DFT results

| compound | case | theory | remark | result |
|---|---|---|---|---|
| HCN adsorbate on the Ni/Si-terminated NiSi(111) facet | - | detailed balance with unit sticking on rev-vdW-DF2 | this method missed its lab check on binding energies | log10 k_des (s⁻¹) at 200 °C -4.6; log10 k_des (s⁻¹) at 300 °C -0.8; log10 k_des (s⁻¹) at 400 °C 1.9 |
| aqueous cleavage of the B-N bond of B(OH)2-NHBH2 (a cluster model of boron nitride) by acid hydrolysis with H3O⁺ | 3 further explicit waters, etchant at 1 mol/L, associative path | B3LYP-D4/C-PCM | this method missed its lab check; probably too high, as the hydronium must stay beside the bond | Gibbs energy change at 25 °C on going from the structure at the foot of the ωB97M-V barrier to the one at its top 102.0 kJ mol⁻¹ |
| uncovered Ir(111) surface | etch step CCl4(g) → CCl (on 1 Ir) + Cl (on 1 Ir) + 2 Cl (each on 3 Ir) (CCl4 breaking its C-Cl bond), 1.02 nm² cell | rev-vdW-DF2//r2SCAN+rVV10 | not checked against measurements; a structure isn't fully relaxed | intrinsic activation energy (relative to the adsorbed reactant) 0.17 eV; transition-state energy vs. reactants at infinite separation -0.37 eV; Ea,rev 2.86 eV; overall energy barrier (largest energy rise from any state to any later state) 0.17 eV |
| aqueous conversion of [Ce(HPO4)(H2O)8]⁺ (tricapped trigonal prismatic, doublet, ligand bound by 1 phosphoryl O, protonated at phosphoryl O) to [Ce(HPO4)(H2O)7]⁺ (dodecahedral, doublet, ligand bound by 1 phosphoryl O, protonated at phosphoryl O) | balanced by liquid water; ligand, in any protonation state: phosphate | LC-ωPBE-D3(BJ)/SMD//B3LYP-D4 with no outer waters | not checked against measurements | standard free energy change ΔG° at 25 °C -7.5 kJ mol⁻¹ |
| polar Pca2_1 Hf₀.₅Zr₀.₅O₂(111) slab between the W faces of two WN(0001) electrodes shorted together | 6 cation planes thick, ordered alloy, NiAs-type WN strained to fit the film, abrupt single-domain model, polarization counted from cubic fluorite | r2SCAN+rVV10 | this method missed its lab check; includes any change in the interface's bonding | change in the interfacial barrier EC − EF on ferroelectric switching (P away from minus toward the electrode) -0.63 eV; change in electron barrier height on polarisation reversal (away from the electrode minus towards it, rescaled to a thick film) -0.49 eV; screening length λ_eff -0.068 Å |
| first intermediate in the aqueous cleavage of the Si-O bond of Si(OH)3-OAs(OH)2 (a cluster model of arsenic-doped oxide) by H3PO4 | 3 further explicit waters, etchant at 1 mol/L, associative path; at this point: adduct | B3LYP-D4/C-PCM | - | length of the Si–O bond to the leaving group 1.684 Å |
| InMe3 adsorbed on bare MgO(100) | coverage 0.71 per nm², intact | rev-vdW-DF2//r2SCAN+rVV10 | not checked against measurements | E_ads (negative for stable adsorption) -0.97 eV |
| the gas-phase dissociative electron attachment e⁻ + SiFClBrI → SiFClBr + I⁻ | - | ωB97M-V//ωB97X-D3(BJ) | not checked against measurements | thermochemical threshold at 0 K 0.21 eV |